Formula; Space group; Method; Remark; Energy of mixing from Ag2CuNTe4 and Ag2AuNTe4 in the P-421m structure [meV/atom]
Ag4CuAuN2Te8; P-4; LDA; doubtful: the cell and its end members may not have kept one structure; 0.567